Simulation summary

A free-standing 2D crystal of Ta2Te3Se was studied in PBE, where its density of states within about 0.2 eV of the Fermi level equals 0.681 states/eV per atom.

ZrTiMo2Si4 (space group Pmm2) (+2% uniaxial strain along [001]) was studied in LAK, where its density of states within about 0.2 eV of the Fermi level equals 0.535 states/eV per atom.

Within PBE, NbMoRuCo (space group Pmmm) (-1% (100) biaxial strain) is found to have a density of states within about 0.2 eV of the Fermi level of 1.089 states/eV per atom and a mean Fermi velocity of 4.499 10⁵ m/s.

Within PBEsol, Mn2AlSb (space group P21) (ε_[001] = +1%, uniaxial) is found to have a density of states within about 0.2 eV of the Fermi level of 0.536 states/eV per atom, a spin polarisation near the Fermi level of -37.25 % and a largest spin moment on one atom of 2.446 μB.

δ-tungsten mononitride (space group P-6m2) (+2.4% (0001) biaxial strain) was studied in PBE, where its density of states within about 0.2 eV of the Fermi level equals 0.524 states/eV per atom, its mean Fermi velocity equals 6.784 10⁵ m/s, its energy relative to the unstrained cell equals 21.26 meV/atom and its mean in-plane stress, positive in tension equals 13.70 GPa.

Within PBE, CoCuAl3 (space group P3m1) is found to have a density of states within about 0.2 eV of the Fermi level of 0.281 states/eV per atom.

Within BLYP, Ag4InGe (space group P-6m2) is found to have a density of states within about 0.2 eV of the Fermi level of 0.328 states/eV per atom.

Within LDA, SnCdS2 (space group P4mm) (remark: doubtful) is found to have a density of states within about 0.2 eV of the Fermi level of 0.151 states/eV per atom.

Within WC, CoAl3 (space group P4/mmm) is found to have a density of states within about 0.2 eV of the Fermi level of 0.461 states/eV per atom and a mean Fermi velocity of 5.760 10⁵ m/s.

Ag3Ga4 (space group Amm2) was studied in r2SCAN, where its density of states within about 0.2 eV of the Fermi level equals 0.302 states/eV per atom.

HfZrSe2Te2 (space group Pm) was studied in LDA, where its density of states within about 0.2 eV of the Fermi level equals 0.210 states/eV per atom.

Within PBEsol, cubic double perovskite Ba2CaOsO6 is found to have a density of states within about 0.2 eV of the Fermi level of 0.508 states/eV per atom, a spin polarisation near the Fermi level of 64.90 % and a largest spin moment on one atom of 1.101 μB.

Within r2SCAN, a free-standing 2D crystal of molybdenum diselenide (MoSe2) is found to have a density of states within about 0.2 eV of the Fermi level of 0.353 states/eV per atom.

CaMnFeP2 (space group I-4m2) (+2% (001) biaxial strain) was studied in PBE, where its density of states within about 0.2 eV of the Fermi level equals 0.813 states/eV per atom, its energy relative to the unstrained cell equals 9.655 meV/atom and its mean in-plane stress, positive in tension equals 5.305 GPa.

Ta2Nb3C2N3 (space group Amm2) (+3.6% (001) biaxial strain) was studied in PBEsol, where its density of states within about 0.2 eV of the Fermi level equals 0.517 states/eV per atom, its energy relative to the unstrained cell equals 58.49 meV/atom and its mean in-plane stress, positive in tension equals 22.76 GPa.

Ga2TeSe (space group R-3m) (+1% biaxial strain in the (11-20) plane) was studied in PBE, where its density of states within about 0.2 eV of the Fermi level equals 0.407 states/eV per atom.

Within vdW-DF-cx, titanium nitride (TiN) is found to have a density of states within about 0.2 eV of the Fermi level of 0.407 states/eV per atom, a mean Fermi velocity of 7.285 10⁵ m/s, a shear modulus (Hill average) of 198.1 GPa, a Young's modulus (Hill average) of 484.2 GPa, an elastic constant C11 of 629.1 GPa and an elastic constant C12 of 120.7 GPa. When it is measured, the shear modulus is 176.2 GPa, the Young's modulus is 440 GPa, the C11 is 625 GPa (cubic) and the C12 is 171 GPa (cubic).

cubic perovskite lanthanum cobaltite was studied in PBE, where its density of states within about 0.2 eV of the Fermi level equals 0.777 states/eV per atom, its spin polarisation near the Fermi level equals -77.37 % and its largest spin moment on one atom equals 1.178 μB.

Within PBE, TiSn2 (space group I4/mcm) (keeping the MnSn2 lattice) is found to have a density of states within about 0.2 eV of the Fermi level of 0.821 states/eV per atom.

AlBNSb (space group Cm) was studied in r2SCAN+rVV10, where its density of states within about 0.2 eV of the Fermi level equals 0.217 states/eV per atom.

GePb3C3Sn (space group P3m1) was studied in rVV10, where its density of states within about 0.2 eV of the Fermi level equals 0.226 states/eV per atom.

Within r2SCAN, ZnGeS3 (space group R3m) is found to have a density of states within about 0.2 eV of the Fermi level of 0.219 states/eV per atom.

Ba2BiNbO6 (space group P4/mmm) (pressurized to 16 GPa) was studied in PBE (remark: doubtful), where its density of states within about 0.2 eV of the Fermi level equals 0.143 states/eV per atom.

CrFeAlSb (space group P21) (uniaxial strain ∥ [001]: +2%, transverse dimensions constant) was studied in PBE (remark: doubtful: the average over energy may be far from the value at the Fermi level itself, and can even change the other way), where its density of states within about 0.2 eV of the Fermi level equals 0.545 states/eV per atom and its spin polarisation near the Fermi level equals -41.48 %.

Within rev-vdW-DF2, Zr2Si3C3Sn2 (space group P3m1) is found to have a density of states within about 0.2 eV of the Fermi level of 0.544 states/eV per atom.

Ag3Cu3SnBi (space group Pmm2) was studied in PBEsol, where its density of states within about 0.2 eV of the Fermi level equals 0.259 states/eV per atom.

Within r2SCAN, Hg2AsI (space group P3m1) is found to have a density of states within about 0.2 eV of the Fermi level of 0.280 states/eV per atom and a mean Fermi velocity of 6.860 10⁵ m/s.

Within LDA, SnPtTe4 (space group P2/m) is found to have a density of states within about 0.2 eV of the Fermi level of 0.393 states/eV per atom.

Nb2CO (space group P3m1) was studied in WC, where its density of states within about 0.2 eV of the Fermi level equals 0.293 states/eV per atom and its mean Fermi velocity equals 2.765 10⁵ m/s.

Within revPBE, GaAlNAs (space group P3m1) (+2% (0001) biaxial strain) is found to have a density of states within about 0.2 eV of the Fermi level of 0.134 states/eV per atom, an energy relative to the unstrained cell of 6.498 meV/atom and a mean in-plane stress, positive in tension of 2.868 GPa.

SrAg2ZrSn2 (space group R3m) was studied in TPSS, where its density of states within about 0.2 eV of the Fermi level equals 0.209 states/eV per atom.

4H hexagonal silver was studied in PBEsol, where its density of states within about 0.2 eV of the Fermi level equals 0.273 states/eV per atom, its mean Fermi velocity equals 13.53 10⁵ m/s, its shear modulus (Hill average) equals 34.36 GPa, its Young's modulus (Hill average) equals 93.96 GPa, its elastic constant C11 equals 162.6 GPa and its elastic constant C12 equals 103.0 GPa. In the lab, Ag (Fm-3m) shows a shear modulus of 27 GPa and a Young's modulus of 83 GPa (polycrystal, annealed, commercial purity).